Simulation summary

DFT (r2SCAN) run on tetragonal Nb3 Sb2 Te5 (2 1 2) (P42/mnm, No. 136) finished: surface energy σ = 0.91 J/m2
r2SCANh run on BaMg8Cd7O16 (P-1) finished: magnetic moment = 0.00 μ_B/atom
hybrid DFT (HSE06) run on Ba2AuScO4 (P4/mmm) finished: computed smallest direct band-gap energy Eg,dir = 3.10 eV, computed SOC-corrected band gap = 2.90 eV
r2SCAN+rVV10 run on monoclinic scandium disilicate (P21/m, No. 11) finished: bulk elastic modulus = 132 GPa
r2SCAN, against HSE06's band edges run on WMoO6 (Amm2), Mo on W's site finished: donor CTL below the CB minimum = 1.75 eV, min(ET − EV, EC − ET) for the deepest defect level = 0.98 eV
PET-MAD, by classical dynamics run on monoclinic Ag1 B1 O4 Zn2 (P21/c, No. 14), element: Ag, temperature: 600, vacancies: 2 finished: base-10 logarithm of the silver ion conductivity (or its upper limit) at 600 K with 2% vacancies on the silver sublattice from molecular dynamics using a universal machine-learning potential = -1.42 S/cm, activation energy for Ag diffusion with 2% Ag vacancies from MD with a universal potential = 0.35 eV
G0W0@r2SCAN (with r2SCAN's spin-orbit coupling added) run on monoclinic S4 Si1 Tl4 (Cc, No. 9) finished: computed direct bandgap Eg,dir (G0W0 with SOC) = 3.00 eV, smallest vertical gap minus band gap by single-shot GW including spin-orbit effects = 0.31 eV
r2SCAN+rVV10 run on rhombohedral Hg1 In1 P1 Se1 (R3m, No. 160) finished: volumetric mass density = 6.54 g/cm3, energy relative to competing phases = 29 meV/atom, cohesive energy (E_coh) = 2.72 eV/atom
DFT (r2SCAN) run on tetragonal La1 Mn4 Si4 Y3 (P4mm, No. 99) finished: bulk elastic modulus = 79 GPa
r2SCAN+rVV10 run on trigonal In2 N1 Ti2 (P-3m1, No. 164) finished: formation energy per atom = -0.88 eV/atom
r2SCAN with the RPA's correction run on cubic Pd1 Zn3 (Pm-3m, No. 221), neutral Pd vacancy finished: Pd vacancy formation energy with RPA correction = 1.84 eV
DFT (r2SCAN) run on orthorhombic Nb3 Sc2 Si3 (1 0 1) (Amm2, No. 38) finished: surface energy σ = 2.02 J/m2